Ag at the Σ3 (112)[1-10] symmetric tilt grain boundary (coherent twin) in bcc W, substituting for W, 8.13 solute atoms per nm²; LAK + Landauer transport (remark: the same calculation in r2SCAN missed its lab check on pure metals' clean boundaries; the solute changed the boundary's structure; may not be converged); RA_doped − RA_clean 0.6 fΩ m²; ASR (area-specific resistance) 1.71 fΩ m²; mean electron reflection probability 55.6 %; Landauer conductance per unit cross-sectional area 0.3248 ×10¹⁵ S/m²
Ru at the Σ9 (114)[1-10] symmetric tilt grain boundary in fcc Ir, substituting for Ir, 3.19 solute atoms per nm²; r²SCAN + Landauer transport (remark: this method missed its lab check on pure metals' clean boundaries; a lower structure may exist; the solute hardly binds there; the solute's site lies off the boundary plane; may not be converged); RA_doped − RA_clean 0.012 fΩ m²; ASR (area-specific resistance) 0.562 fΩ m²; mean electron reflection probability 53.5 %; Landauer conductance per unit cross-sectional area 0.9531 ×10¹⁵ S/m²
F solute at the Σ9 (114)[11̄0] STGB in fcc Cu, substituting for Cu, 0.92 solute atoms per nm²; r²SCAN + Landauer transport (remark: this method missed its lab check on pure metals' clean boundaries; a lower structure may exist; may not be converged); RA_doped − RA_clean 0.056 fΩ m²; ASR (area-specific resistance) 0.174 fΩ m²; mean electron reflection probability 16.5 %; Landauer conductance per unit cross-sectional area 0.9460 ×10¹⁵ S/m²
Cl substituting for Al at the Σ5 (310)[001] symmetric tilt grain boundary in θ-CuAl2, 2.2 solute atoms per nm²; LAK + Landauer transport (remark: the same calculation in r2SCAN missed its lab check on pure metals' clean boundaries; may include another fault beside the boundary; may not be converged); RA_doped − RA_clean 0.32 fΩ m²; ASR (area-specific resistance) 0.844 fΩ m²; mean electron reflection probability 43.4 %; Landauer conductance per unit cross-sectional area 0.5142 ×10¹⁵ S/m²
symmetric Σ9 (221)[11̄0] tilt boundary with Ru-for-Al substitution in NiAl (CsCl prototype), 4.06 solute atoms per nm²; r²SCAN + Landauer transport (remark: this method missed its lab check on pure metals' clean boundaries; a lower structure may exist; may not be converged); RA_doped − RA_clean 0.37 fΩ m²; ASR (area-specific resistance) 1.49 fΩ m²; mean electron reflection probability 61.2 %; Landauer conductance per unit cross-sectional area 0.4108 ×10¹⁵ S/m²
Zn segregated to the (213̄1) twin boundary in hexagonal close-packed Ru, substituting for Ru, 1.07 solute atoms per nm²; LAK + Landauer transport (remark: the same calculation in r2SCAN missed its lab check on pure metals' clean boundaries; may not be converged); RA_doped − RA_clean 0.050 fΩ m²; ASR (area-specific resistance) 0.829 fΩ m²; mean electron reflection probability 55.7 %; Landauer conductance per unit cross-sectional area 0.6728 ×10¹⁵ S/m²
Ta on the Al site at the Σ5 (310)[001] symmetric tilt grain boundary of L1_2 Al₃Sc, 1.89 solute atoms per nm²; LAK + Landauer transport (remark: the same calculation in r2SCAN missed its lab check on pure metals' clean boundaries; may not be converged); RA_doped − RA_clean 0.050 fΩ m²; ASR (area-specific resistance) 1.86 fΩ m²; mean electron reflection probability 51.7 %; Landauer conductance per unit cross-sectional area 0.2787 ×10¹⁵ S/m²